silver copper iodide (AgCu₂I₄) [P-42m], +2.4% equibiaxial strain in (001) by PBEsol+D3(BJ) (remark: doubtful: the average over energy may be far from the value at the Fermi level itself, and can even change the other way) -> DOS within ~0.2 eV of EF 0.860 states/eV per atom
scandium gallium carbide (Sc₂GaC) [P6₃/mmc] by HSEsol -> DOS within ~0.2 eV of EF 0.350 states/eV per atom
Mg3Ir2RhSi3 [P-62m] by HSE06 -> DOS within ~0.2 eV of EF 0.321 states/eV per atom
rhodium tin antimonide (Rh₆SnSb) [Fm-3m] by LDA -> DOS within ~0.2 eV of EF 0.965 states/eV per atom
Li2MgGa [Fm-3m] by BEEF-vdW -> DOS within ~0.2 eV of EF 0.309 states/eV per atom, average vF 9.523 10⁵ m/s, intraband plasma frequency ωp (isotropic average) 6.640 eV, (ρλ)_avg over directions 10.76 10⁻¹⁶ Ω m²
VCu₅ intermetallic [Cmmm] by HSE06 (remark: not the ground state; doubtful: the cell isn't fully relaxed) -> DOS within ~0.2 eV of EF 0.253 states/eV per atom, DOS spin polarization near EF -35.63 %, maximum local spin moment 2.447 μ_B
LaCu [Cmcm] by r²SCAN -> DOS within ~0.2 eV of EF 0.835 states/eV per atom, average vF 3.084 10⁵ m/s, intraband plasma frequency ωp (isotropic average) 3.336 eV, (ρλ)_avg over directions 18.29 10⁻¹⁶ Ω m²
Zr₅TiSn₂ intermetallic [I4/mmm], under +3% shear between [001] and [110] by AM05 -> DOS within ~0.2 eV of EF 1.220 states/eV per atom, energy relative to the unstrained structure 4.435 meV per atom, shear stress 2.261 GPa